Compound & Symmetry & System & Method & Share of the heat-carrying phonons' scattering that is by four-phonon collisions at 300 K by the Boltzmann equation in r2SCAN [%] & Free path beyond which half of the heat is carried at 300 K by the Boltzmann equation in r2SCAN [nm] \\
\hline
Y12Fe5Pb & Immm & temperature: 300 & DFT (r2SCAN) & 4.7 & 25.9 \\